Computed values

Within BEEF-vdW, In4Ni4Co4ZrHf3 (space group P-43m) (remark: doubtful) is found to have an energy of mixing from HfCoNiIn and ZrCoNiIn in the F-43m structure of 0.516 meV/atom.